crystal & space group & case & functional & remark & result & measured \\
\hline
Hf2FeIr3 & No. 65 & +1.5% [001] uniaxial strain & PBEsol+SOC & - & computed E_gap 0.00 eV & - \\
Cu2ZnGa2S5 & Cm & +2.4% biaxial strain in the (010) plane & HSE06 & - & computed E_gap 1.56 eV & - \\
SrMgO2 & No. 63 & - & HSE06 & doubtful: it includes the strain energy of another functional's geometry & heat of formation -2.67 eV per atom & - \\
OsGaO4 & No. 14 & +1% isotropic strain within the (100) plane & PBEsol & - & volume per atom 10.6 Å³/atom & - \\
HgCd2SSe2 & No. 44 & - & PBEsol & doubtful: the gap is so narrow that the bands may be crossed or inverted & computed smallest direct gap 0.081 eV & - \\
ordered Hf0.5Ti0.5Rh3 & No. 123 & +2.4% isotropic strain within the (001) plane & r²SCAN & - & unit-cell parameter a 5.616 Å; c lattice constant 3.762 Å; ρ_calc 11.81 g/cm3; mean nearest-neighbour (NN) spacing 2.714 Å; shortest center-to-vertex distance in the Hf coordination polyhedron 2.778 Å; longest Hf–X distance (X = first-shell neighbor) 2.808 Å & - \\
C18H16O4S2 & No. 14 & pressure: 4 GPa & HSE06+D3 & - & computed smallest direct gap 3.428 eV; hole eff. mass (directional harmonic avg.) 1.975 m0 & - \\
Mg2GeSe4 & No. 227 & - & HSE06 & - & computed smallest direct gap 0.186 eV & Mg2GeSe4 (orthorhombic, Pnma): band gap = 2.02 eV (single crystal) \\
Lu2FeGaC & No. 123 & - & PBEsol+DMFT & - & maximum long-time d-shell magnetic moment in the paramagnetic phase 0.572 μB; maximum instantaneous local moment of a d shell 1.866 μB; quasiparticle mass enhancement 1/Z 1.488 & - \\
GdTiO3 & P63/mmc & - & PBEsol & - & total magnetic moment per atom 1.36 μB/atom & GdTiO3 (Pnma): saturation moment per atom = 1.16 μB (at high field, magnetization) \\
CaGaSn4 & No. 71 & - & PBEsol & - & density of states N(E) averaged over approximately EF ± 0.2 eV 0.447 states/eV per atom & - \\
AuCl3 (gold trichloride) & No. 14 & - & PBEsol+D3(BJ) & - & computed E_gap 0.95 eV & - \\